First-principles data

1. amorphous InGaZnO4 of low density (5.53 g/cm³), Ga atom (bonded to 4 O; 3.99 Å from the defect) at an O vacancy holding two H (charge +2; as one H on metal and a hydroxyl; the missing O was bonded to 3 In and 1 Ga; nearest metals Ga at 1.9 Å, In at 2.3 Å, In at 2.4 Å, In at 2.6 Å and In at 3.5 Å): r²SCAN (remark: not checked against measurements; a learned potential made the glass; includes a lasting rearrangement of the glass; without the cell's charged background, about 0.2 eV higher per unit of positive charge; with the core hole its sign may differ) initial-state ΔBE(Ga 1s) vs. the Ga mean in the defect-free film 0.07 eV, Ga 1s BE shift (initial state only, same atom, defective minus pristine) 0.12 eV
2. an isolated pair of neutral S and Bi atoms, lowest electronic state found: scalar-relativistic r²SCAN E(HOMO) at a distance of 0.3 Å -2.62 eV, E(HOMO) at a distance of 0.35 Å -2.57 eV, E(HOMO) at a distance of 0.4 Å -2.14 eV, E(HOMO) at a distance of 0.45 Å -2.84 eV, E(HOMO) at a distance of 0.5 Å -2.39 eV, E(HOMO) at a distance of 0.6 Å -3.51 eV
3. bare W(110) as against amorphous Al2O3 with 7.2 × 10¹⁴ OH/cm², initial uptake of tetrakis(dimethylamido)hafnium after the inhibitor acetic acid (100 Pa; a full layer wherever it stays), under 10 Pa of precursor: transition-state theory on optB88-vdW//r²SCAN+rVV10 (no better than guessing on published processes) (remark: r2SCAN+rVV10 missed its lab check on sticking probabilities; first steps on ideal surfaces, not a film's selectivity; one patch of a glass that a learned potential made; the slab has a lower form; this approach missed its lab check on selectivity; uptake on Al2O3 is rough; uptake on W(110) is rough) log10 uptake rate on W(110) minus log10 uptake rate on Al2O3 at 150 °C -13.5, log10 uptake rate on W(110) minus log10 uptake rate on Al2O3 at 250 °C -11.2, log10 uptake rate on W(110) minus log10 uptake rate on Al2O3 at 350 °C -9.6
4. Pca2₁ HfO2 with 6.25% Si on the cation sites, (111) growth plane, -2% biaxial strain, disorder represented by a single quasi-random Hf30Si2O64 supercell: GGA-PBEsol (remark: not checked against measurements) mean strain-clamped static permittivity, electronic plus ionic 24.3, ε_zz^S (static, z along the film normal) 26.3, ⟨ε_∞⟩ 5.05, ε_aa(0) at fixed strain, a being the long axis 19.0, static dielectric tensor component ε_22 at constant strain 25.6, static relative permittivity ε_r along the polar c-axis at constant strain 28.5
5. Cl at the Σ13 (431)[-111] STGB in bcc Mo, replacing Mo at the most open boundary site, coverage of one solute atom per 1.01 nm²: r²SCAN (remark: this method missed its lab check) E_seg relative to a substitutional site in bulk Mo (negative if bound) -1.39 eV
6. α-cristobalite SiO2(101) surface with 4.9 single silanol groups per nm², Mo atom (in Cl3H2MoN; bonded to N and 3 Cl, and to O of the surface) of the adsorbed product of the step O-MoCl4* + NH3 → O-MoCl3(NH2)* + HCl (earlier: MoCl5 binds at O-H and loses Cl as HCl), coverage 0.61 × 10¹⁴ cm⁻²: HSE06 ΔSCF on r²SCAN+rVV10 geometries (remark: its lab check passed, but had no case like this; its calibration, in a metal, may not carry over; the product may have lower forms; about the mean of a spin-split line; functionals disagree widely; less sure for a transition metal in a compound) Mo 3d5/2 XPS peak position on a binding-energy scale zeroed at the adsorbate-free surface's vacuum level and calibrated with one measured line 238.81 eV
7. splitting of YCl2(H2O)-OY(OH)2(H2O) (Y2O3 model cluster) at the Y–O bond by H2O2 (its O–O bond remaining unbroken) under aqueous conditions, pathway with the entering group first bound to the metal, at 1 M etchant with 3 more explicit waters: r²SCAN-D4/SMD//B3LYP-D4 (remark: this method missed its lab check; in ωB97M-V/SMD it lies below a neighboring minimum, so is no barrier from that side; includes the metal's uptake of water; the metal may hold too few waters; forms with a further bridge, which can be much lower, were left out) Gibbs free energy of the second transition state (H transfer) relative to the separated reactants at 25 °C -93.7 kJ mol⁻¹
8. Cl atom transfer from adsorbed SiBr2Cl2 to the Si-terminated NbSi2(10-12) surface, leaving SiBr2Cl*: r²SCAN+rVV10//rev-vdW-DF2 (remark: not checked against measurements) reaction energy with each species adsorbed separately -1.29 eV
9. bare (110) face of tungsten, reaction Ta(NtBu)(NMe2)3 → Ta(NtBu)(NMe2)2* + NMe2* (Ta(NtBu)(NMe2)3 = (tert-butylimido)tris(dimethylamido)tantalum) at a full inhibitor layer of butanethiol (bound by BuSH → C4H9* + S* + ½ H2; 2.7 per nm²), less one molecule per cell,, 1.48 nm² surface unit cell: r²SCAN+rVV10 (remark: the inhibitors move aside, over an unknown barrier) partial charge of the reacting W atom at the transition state from Bader analysis 0.46 e, partial charge of the reacting Ta atom at the transition state from Bader analysis 2.12 e, partial charge of the reacting N atom at the transition state from Bader analysis -1.20 e
10. bare (111) face of platinum, full inhibitor layer of butanal (bound by butanal → C4H7O* + ½ H2), 1.67 nm² supercell, coverage of 5.4 molecules/nm²: r²SCAN+rVV10 work function φ 4.07 eV
11. a free-standing (001) film of 6 cation layers cut from antipolar orthorhombic (Pbca) HfO2, indexed on a 10.0 × 5.2 × 5.0 Å cell, with 2 H2O taken up on each face per 52 Å² cell: r²SCAN+rVV10 (remark: not checked against measurements) excess energy over the bulk monoclinic (P21/c) polymorph and free H2O molecules at 0 K 296.1 meV per cation, polymorph energy of the bulk from which the slab was cut, measured from the monoclinic (P21/c) bulk 24.0 meV per cation
12. gold, substitutional Cr atom: RPBE (remark: the same calculation in PBEsol missed its lab check) V_rel -2.2 Å^3, formation energy sensitivity to equibiaxial tensile strain in the (111) plane, ∂E_form/∂ε 10 meV/%, formation energy change per unit tensile strain under [100] uniaxial stress 1 meV/%
13. ZnO in P63mc, wurtzite structure, in shear on (11-22) along [11-2-3], other stresses relaxed: r²SCAN shortest Zn–O bond length at peak stress among bonds present in the unstrained crystal 1.98 angstrom, largest separation of initially neighbouring zinc and oxygen atoms at the highest stress reached 2.00 angstrom
14. amorphous indium gallium zinc oxide with an atomic ratio of In:Ga:Zn = 1:1:4, O atom (neighbours Zn at 1.94 Å (which has 5 O), Zn at 2.02 Å (4 O), In at 2.08 Å (5 O), Zn at 2.19 Å (4 O); 2.21 Å from the defect) at an O vacancy holding one H (charge -1; as H on metal; the missing O was bonded to 1 In and 3 Zn; nearest metals Ga at 1.5 Å, In at 1.8 Å, Zn at 2.5 Å, Zn at 2.6 Å and Zn at 3.3 Å): r²SCAN (remark: not checked against measurements; a learned potential made the glass; metals trap two of the electrons, and in HSE06 such forms are almost never as stable as charge +1; without the cell's charged background, about 0.2 eV higher per unit of positive charge; with the core hole its sign may differ) initial-state ΔBE(O 1s) vs. the O mean in the defect-free film -1.10 eV, O 1s BE shift (initial state only, same atom, defective minus pristine) -0.71 eV
15. ruthenium, Ta–vacancy pair moving on the Ru sublattice, path: the lowest for long-range travel: RPBE (remark: a rival form or path lies close; the same calculation in PBEsol missed its lab check) minimum eigenvalue of ΔP_ij = P_ij(saddle) − ⟨P_ij(ground state)⟩, averaged over orientations, P being the elastic dipole tensor (positive for expansion) 0.8 eV, second-largest eigenvalue of the migration dipole tensor P_sad − ⟨P_gs⟩, ground state averaged over its orientations, positive sign for dilation 6.1 eV, largest principal value of the saddle-point elastic dipole tensor relative to the orientationally averaged ground-state dipole tensor (positive for lattice expansion) 10.1 eV
16. gas-phase reaction ReO3(OiPr) → ReO3(OH) + propene: PBE0-D3(BJ) magnitude of the imaginary frequency at the transition state 658 cm⁻¹, R_TS(C-H) for bond breaking 1.182 angstrom, R_TS(O-C) for bond breaking 2.461 angstrom, forming O-H bond length in the transition state 1.683 angstrom
17. germanium, substitutional Rh atom: r²SCAN d_min(Rh–Ge), q = +1 2.40 angstrom, off-center displacement of Rh (charge state +1) 0.08 angstrom, d_min(Rh–Ge), q = 0 2.37 angstrom, off-center displacement of Rh (charge state 0) 0.05 angstrom, d_min(Rh–Ge), q = -1 2.32 angstrom, off-center displacement of Rh (charge state -1) 0.26 angstrom
18. CuAl(001) surface Cu vacancy (C2/m, Al/Cu-terminated), ideally cut slab, termination of lowest surface energy, bulk cell with β = 125°: r²SCAN + transition-state theory with r²SCAN vibrations (remark: this method missed its lab check on pure metals' adatoms) log10 D_defect (cm²/s) at 300 °C, ∥ [0-10] -8.8, log10 [δ_sD_s (cm³/s)] along [0-10], 100 °C, stoichiometric compound -22.5, log10 [δ_sD_s (cm³/s)] along [0-10], 300 °C, stoichiometric compound -18.2, log10 [δ_sD_s (cm³/s)] along [0-10], 400 °C, stoichiometric compound -17.0
19. gas-phase MoFCl2 fragmenting into MoCl2 and atomic fluorine: ωB97M-V//ωB97X-D3(BJ) (remark: not checked against measurements) D_0 5.22 eV
20. tetragonal (P42/nmc) ZrO2 with Ti on 6.25% of the cation sites, clamped to the polar phase's (111) plane at +2% biaxial strain, in its own lowest orientation, one quasi-random Zr30Ti2O64 cell: HSE06 on r²SCAN+rVV10 geometries (remark: not checked against measurements) HOMO energy relative to the polar Pca2_1 film, anion-aligned -0.14 eV, conduction band minimum relative to that of the polar Pca21 film (aligned at the anions) 0.28 eV
21. silicon substituting for copper at the (211) twin boundary in θ-CuAl2, one impurity atom per 0.74 nm²: GGA-PBEsol (remark: not checked against measurements) Δ(2γ_int) per solute atom in the Rice-Wang model, solute at its most stable site on either fracture surface (negative = embrittling) -0.58 eV
22. amorphous In-Ga mixed oxide with a molar In-to-Ga ratio of 1:5, O atom (bonded to 3 Ga; 2.64 Å from the defect) at an O vacancy (charge +2; the missing O was bonded to 3 Ga; nearest metals Ga at 2.0 Å, Ga at 2.2 Å, Ga at 2.3 Å, Ga at 3.2 Å and Ga at 3.9 Å): r²SCAN (remark: such values missed their lab check; a learned potential made the glass) ¹⁷O QCC (C_Q) 6.44 MHz, quadrupole asymmetry parameter η 0.34
23. Pt_5 on hydroxylated α-Al2O3(0001) (15.3 bridging OH nm⁻²), most stable structure located, not reacted with the substrate: rev-vdW-DF2 (remark: the same calculation in r2SCAN+rVV10 missed its lab check; the program warned about an electronic state) average binding energy per atom of the supported cluster, free-atom reference (positive = bound) 3.71 eV
24. pair of neutral Na and Y atoms in vacuum, minimum-energy electronic state among those found: scalar-relativistic r²SCAN E(HOMO) at a distance of 1.8 Å -3.19 eV, E(HOMO) at a distance of 2 Å -3.22 eV, E(HOMO) at a distance of 2.2 Å -3.12 eV, E(HOMO) at a distance of 2.4 Å -2.95 eV, E(HOMO) at a distance of 2.6 Å -2.79 eV, E(HOMO) at a distance of 2.8 Å -2.64 eV